Computed values

We ran r²SCAN+rVV10 on the band of the torsion of OH bonded to Si (one mode per cell) at the reacting site after the step O-SiMe3* + HfCl4 → O-HfCl3* + SiMe3Cl (earlier: SiMe3(NMe2) binds at O-H and loses NMe2 as HNMe2) on α-cristobalite SiO2(101) slab bearing 4.9 single silanols (≡Si-OH) per square nanometer of surface (lateral cell size 1.6 nm²) (remark: such values missed their lab check in r2SCAN+rVV10; the product may have lower forms) and found that its harmonic wavenumber is 503 cm-1 and its harmonic wavenumber with D in place of H is 365 cm-1.